DFT results

At the r2SCAN+rVV10 level, the etch step (*Si)SiCl3 → *SiCl + SiCl2(g) (SiCl2 leaving; once the site has reacted with 2 HCl) on mono-Cl-terminated Si(100)-(2×1) (one Cl bonded to each dimer atom) (1.18 nm² surface cell) (remark: includes the strain of a crowded layer) shows a d(Si–Cl) of the new bond in the product of 2.09 Å. At the r2SCAN+rVV10 level, the etch step (*O)3SiCl + Cl2(g) → (*O)2SiCl2 + *OCl (Cl2 breaking the Si-O back bond) on SiO2(101) surface in the α-cristobalite phase with a silanol number of 4.9 OH/nm² (single silanols) (1.63 nm² surface cell) shows a newly formed Si–Cl bond distance in the product state of 2.08 Å and a newly formed O–Cl bond distance in the product state of 1.69 Å.